Computed values

r2SCAN meta-GGA predicts that the (11$\bar{2}$3) Ag$_{3}$ScSb$_{2}$S$_{6}$ surface (space group R$\bar{3}$) has a surface formation energy of 0.35 J m-2.
r2SCAN+rVV10 predicts that K$_{2}$InGaTe$_{4}$ (space group I$\bar{4}$2m) has an enthalpy of formation of -0.86 eV per atom.
r2SCAN meta-GGA gives CaN$_{7}$ (space group C2/m) a magnetization M of 0.00 μB per atom.
r2SCAN meta-GGA predicts that the (111) surface of TmRu (space group Pm-3m) has a surface formation energy of 1.86 J m-2.
HSE06+D3 gives BiInF$_{8}$ (space group P2$_{1}$/c) a calculated VBM–CBM gap of 4.90 eV.
an optimally tuned hybrid with spin-orbit coupling gives Li$_{5}$TaO$_{5}$ (space group C2/m) a calculated VBM–CBM gap of 6.57 eV.
r2SCAN meta-GGA predicts that the (210) LiRh$_{2}$Al surface (space group Fm$\bar{3}$m) has a work function Φ of 4.00 eV.
r2SCAN meta-GGA predicts that Ti2Al5Ge (space group P-4m2) has an incompressibility of 117 GPa.
r2SCAN meta-GGA predicts that LiCaMgPd$_{13}$Si$_{2}$ (space group P4mm) has a shear elastic modulus of 46 GPa and an elastic modulus of 125 GPa.
r2SCAN+U predicts that SrCuGaTeO6 (space group P-1) has an enthalpy of formation of -1.75 eV per atom.
r2SCAN+rVV10 gives CaSi$_{2}$O$_{5}$ (space group Pnma) a density ρ of 2.91 g/cm3, an E$_{hull}$ (compound itself excluded from the hull) of 68 meV per atom and an E$_{coh}$ of 6.41 eV per atom.
r2SCAN meta-GGA predicts that Fe$_{4}$Co$_{2}$GaSb$_{2}$ (space group Cmcm) has a density ρ of 7.64 g/cm3, an E$_{hull}$ (compound itself excluded from the hull) of 228 meV per atom, an E$_{coh}$ of 3.94 eV per atom and a D(E$_{F}$) of 0.46 per eV per atom.
r2SCAN+rVV10 predicts that the (10$\bar{1}$) SnTe$_{5}$ surface (space group P2/m) has a work function Φ of 4.71 eV.
HSE06 hybrid DFT gives AgNbMoS$_{4}$ (space group Cmcm) a calculated min. direct gap of 1.16 eV.
DFT (PBEsol) gives Ba$_{3}$TiO$_{5}$ (space group I4/mcm) a mean atomic volume of 17.1 A^3/atom.
r2SCAN+U predicts that Gd$_{7}$Cu$_{16}$FeO$_{32}$ (space group P2) has a mean atomic volume of 10.9 A^3/atom.